DFT results

clean amorphous InGaZnO₄, F atom (bonded to 2 Zn of the surface) of reacted ClF3 (split into ClF2 (on In and O) and F (on Zn)), areal coverage of 0.86 per square nanometer; HSE06 ΔSCF on r2SCAN+rVV10 geometries (remark: not checked against measurements; one small patch, and a learned potential made the glass; other products may be lower); core-level F 1s binding-energy shift (relative to F bonded to Cl in gaseous ClF3, a mean over 3 such atoms): -3.36 eV
H interstitial in an amorphous Sn-Zn mixed oxide (Sn:Zn = 1:2 by moles of metal), 154-atom supercell, sample 1; r2SCAN + transition-state theory (remark: a learned potential made the glass; the activation energy is too high, to judge by measurements on In-Ga-Zn oxides); activation energy of the defect's diffusivity (charge +1, 100 to 400 °C): 1.10 eV; log10 of the diffusivity's Arrhenius prefactor in cm²/s (charge +1, 100 to 400 °C): -3.1